Computed values

SrPd2As2 (space group I4/mmm), (101) surface, ending in As over Pd; r2SCAN; scalar surface stress ½ Tr f (positive if tensile): 0.6 N/m
cubic InPd(110) surface (space group #221), outermost layer InPd, subsurface InPd; r2SCAN; scalar surface stress ½ Tr f (positive if tensile): 2.9 N/m
D023 Al3Hf(101) surface, outermost layer a half-occupied layer of Al, subsurface Al, Al and Hf; r2SCAN; scalar surface stress ½ Tr f (positive if tensile): 2.0 N/m
ZnIn4Ga (space group I422), (101) surface, ending in half a plane of Ga over In; r2SCAN; scalar surface stress ½ Tr f (positive if tensile): 0.3 N/m
tetragonal AsPd5Y(001) surface (space group #123), outermost layer a half-occupied layer of As, subsurface 2 Pd; r2SCAN; scalar surface stress ½ Tr f (positive if tensile): 1.0 N/m
tetragonal C5TaTi4(100) surface (space group #87), outermost layer TiC, subsurface TiC and TaC; r2SCAN; scalar surface stress ½ Tr f (positive if tensile): 1.5 N/m
tetragonal As2BaNi2(101) surface (space group #139), outermost layer a half-occupied layer of Ba, subsurface Ni; r2SCAN; scalar surface stress ½ Tr f (positive if tensile): 0.9 N/m
cubic CdNdNi4(100) surface (space group #216), outermost layer a half-occupied layer of Nd, subsurface 2 Ni; r2SCAN; scalar surface stress ½ Tr f (positive if tensile): 2.4 N/m